First-principles data

Calculations on MgVCl6 (R-3) (on the lattice of MgCrCl6) with PBEsol+U yield a net moment of 0.12 μB per atom.

Calculations on cesium copper lead fluoride (Cs2CuPbF6) (Fm-3m) with DFT-PBEsol yield an energy of formation of -2.26 eV per atom.

Calculations on Ca3SiO (Imma) with SevenNet-0 (machine-learned potential) yield an energy of formation of -1.49 eV per atom.

With PET-MAD-S 1.6 (machine-learned potential), we obtain for rubidium platinum hydride (RbPtH2) (Cmcm) an energy of formation of -0.32 eV per atom.

Calculations on yttrium cobalt germanide (YCoGe) (P4/nmm) with DFT-PBEsol yield a density of states within about 0.4 eV of the Fermi level of 0.905 states/eV per atom and a highest zone-centre vibration of the computed cell of 260.1 cm⁻¹.

Calculations on intermetallic Ca2Pt3Ag (R-3m) with DFT-PBEsol yield a lowest optical phonon at the zone centre (negative if imaginary) of 61.57 cm⁻¹, a resistivity from phonons at 300 K (in the basal plane) of 21.77 μΩ cm, a resistivity from phonons at 300 K (along c) of 20.97 μΩ cm, an electron-phonon coupling constant λ of 0.336 and an electrons' mean free path at 300 K of 7.608 nm.

With DFT-PBEsol, we obtain for InAsO3 (R3m) a hole mass (harmonic mean over directions) of 2.134 m_e, a shear modulus (Hill average) of 22.79 GPa, a Young's modulus (Hill average) of 62.60 GPa, an elastic constant C11 of 155.8 GPa and an elastic constant C12 of 104.4 GPa.

With DFT-PBEsol, we obtain for TiCo2Al2 (I4/mmm) (at 4 GPa) a density of states within about 0.2 eV of the Fermi level of 0.837 states/eV per atom, a spin polarisation near the Fermi level of -18.77 % and a largest spin moment on one atom of 1.293 μB.

With SevenNet-0 (machine-learned potential), we obtain for Zr2N2Te (P63/mmc) a lowest optical phonon at the zone centre (negative if imaginary) of 56.48 cm⁻¹.

With DFT-r2SCAN, we obtain for SrClI (P4/nmm) (remark: without LO-TO splitting) a top optical phonon of 212 cm⁻¹.

With DFT (LDA), we obtain for lithium yttrium sulfide (LiYS2) (I41/amd) (biaxial ε_∥ = -1.6%, (001) plane) an energy relative to the unstrained cell of 6.479 meV/atom and a mean in-plane stress, positive in tension of -3.405 GPa.

With DFT-r2SCAN, we obtain for Hf2GeN (P63/mmc) (biaxial ε_∥ = +2.4%, (0001) plane) a lowest optical phonon at the zone centre (negative if imaginary) of 65.25 cm⁻¹.

Calculations on hafnium zirconium rhodium arsenide (HfZrRh2As2) (R3m) (cell parameters taken from HfZrRh2Sb2) with DFT-r2SCAN yield a calculated smallest direct gap of 0.381 eV.

With DFT-PBEsol, we obtain for Pb2CaSbBr2Cl (P4/mmm) a volume of 33.0 Å³ per atom.

Calculations on TiSn2S3Se3 (P3m1) with rVV10 (remark: doubtful: the gap is so narrow that the bands may be inverted) yield a mean electron mass of 0.60 electron masses.

With DFT-HSE06, we obtain for intermetallic TiNbRu2 (Cmcm) an energy of formation of -0.66 eV per atom.